| crystal | symmetry | case | theory | remark | ω_max(Γ) [cm^-1] |
|---|---|---|---|---|---|
| ordered Hf₀.₁₂₅Zr₀.₇₅Ti₀.₁₂₅N | No. 10 | - | SevenNet-l3i5 (machine-learned potential) | without LO-TO splitting | 528 |
| ordered GeS₀.₅Se₀.₅ | No. 31 | - | rVV10 | without LO-TO splitting | 287 |
| LiScO₂ | No. 92 | - | MACE-MPA-0+D3(BJ) (machine-learned potential) | without LO-TO splitting | 630 |
| GeS | - | isolated sheet | PBE | without LO-TO splitting | 334 |